Computed values

Within MS2, the (10-10) surface plane of FeMg2BaH8 [P-3m1, #164] (3.9 Å thick film) is found to have an electron affinity (EA) of 1.66 eV. Within DFT-HSE06, the (100) surface plane of GeSiCSn [Pmm2, #25] (16.2 Å thick film) is found to have a calculated electronic band gap of 0.00 eV. CoSc2SiGe [C2/m, #12] was studied in DFT-r2SCAN, where its cell volume per atom equals 16.3 Å3/atom. A neutral Bi monovacancy in Na3Sr2CaSb2Bi [Amm2, #38] (36-atom cell, μ_i = μ_i(pure element)) was studied in DFT-PBEsol (remark: doubtful), where its formation energy E_f equals 2.74 eV. Within DFT-r2SCAN, Ca3Cs3SeI8 [P1, #1] (middle pair) (remark: doubtful: the reference from which the result counts may be unsound) is found to have a pair interaction energy (negative = attractive) of -1.027 eV. Within PET-OMat-S (machine-learned potential), Pt3Co15Mo3Nb2Ta [P1, #1] is found to have a polycrystalline shear modulus in the Voigt-Reuss-Hill approximation of 117.8 GPa, a modulus of elasticity (Hill average) of 301.4 GPa, a maximum phonon frequency at Γ (simulation cell) of 279.2 cm⁻¹, a ΔH_mix relative to TaMoCo5Pt (P1) and NbMoCo5Pt (P1) of 0.082 meV/atom, a Poisson's ratio ν_H in the Hill approximation of 0.279 and a polycrystalline longitudinal elastic wave velocity v_l of 5.717 km s⁻¹. Within DFT-HSE06, a neutral Pd vacancy in Mg4Pd3 [R-3] (28-atom cell) (remark: doubtful) is found to have a D(E) averaged from about 0.4 eV below to about 0.4 eV above E_F of 0.329 states/eV per atom. Within r2SCAN+rVV10, ordered CsCuCdSe0.5S1.5 [Cm, #8] is found to have a cell volume per atom of 26.9 Å3/atom. Nb substituting for Ti in Ga4MnTi [P4/mmm, #123] (on 1 of 4 sublattice sites) was studied in DFT-HSE06, where its ΔE_sub equals 0.58 eV. The (010) surface plane of Cd2MgSTe2 [Imm2, #44] (6.6 Å thick film) was studied in DFT-r2SCAN, where its electron affinity (EA) equals 3.63 eV. Within LAK, Ca3PBrCl2 [P4/mmm, #123] is found to have an E_f of -2.26 eV atom⁻¹. The (0001) surface plane of D019 Co3Mo [P63/mmc, #194] (8.1 Å thick film) was studied in DFT-PBEsol, where its specific surface energy equals 3.02 J/m2. Gd substituting for Nb in monoclinic wolframite NbScO4 (on 1 of 4 sublattice sites) was studied in DFT-PBEsol, where its cell spin magnetic moment equals 5 μ_B and its largest single-site spin moment (m_max) equals 6.571 μ_B. Cd substituting for Au in LiAuP2 [C2/m] (1 in 12) was studied in r2SCAN+SOC (remark: doubtful: it includes the strain energy of another functional's geometry), where its ΔE_sub equals 0.71 eV. Within SOGGA11, Pb substituting for Bi in Bi2RuSc3Y3 [P31m, #157] (on 1 of 6 sublattice sites) (remark: doubtful: the average over energy may be far from the value at the Fermi level itself, and can even change the other way) is found to have a D(E) averaged from about 0.4 eV below to about 0.4 eV above E_F of 0.929 states/eV per atom. ZnBeTeS [Cm, #8] was studied in DFT (LDA), where its electron band mass equals 0.39 m_e. Within r2SCAN+SOC, a neutral N monovacancy in Ga4NAs3 [Amm2, #38] (32-atom simulation cell) is found to have a D(E) averaged from about 0.4 eV below to about 0.4 eV above E_F of 0.126 states/eV per atom. Within DFT-r2SCAN, a neutral Zn monovacancy (site 1 of 2) in ordered Mg0.25Cd0.25Zn0.5Te [Pm, #6] (32-atom simulation cell) (remark: doubtful: the moment doesn't fit the electron count, so bands are partly filled on this k-mesh) is found to have a calculated widest DOS gap near the Fermi level E_F of 1.649 eV and a calculated occupied-unoccupied gap of 0.000 eV. Within vdW-DF-cx, Bi substituting for S in V2CS2 [R-3m, #166] (on 1 of 14 sublattice sites) is found to have a D(E) averaged from about 0.4 eV below to about 0.4 eV above E_F of 0.414 states/eV per atom. Within DFT-r2SCAN, Co7Ge3Si [P3m1, #156] (remark: doubtful: the run may have ended in a false, metastable or unconverged electronic or spin state) is found to have a D(E) averaged from about 0.4 eV below to about 0.4 eV above E_F of 0.782 states/eV per atom and an electron spin polarization in an energy window around E_F of -43.40 %. The (001) surface plane of SnSrF6 [Fm-3m, #225] (8.7 Å thick film) was studied in DFT-HSE06, where its calculated smallest valence-to-conduction band gap at the same k-point equals 7.702 eV. Within DFT-PBEsol, Zn3Sr2Ba2F14 [P3, #143] (remark: doubtful) is found to have an orientationally averaged effective hole mass (harmonic average) of 7.779 m_e. Within DFT-PBEsol, a neutral Ga interstitial in EuGa4 [I4/mmm] (25-atom cell) (remark: doubtful) is found to have a D(E) averaged from about 0.4 eV below to about 0.4 eV above E_F of 0.811 states/eV per atom. The (110) surface plane of Cu5P2 [Ibam, #72] (10.2 Å thick film) was studied in DFT-HSE06, where its work function equals 5.07 eV.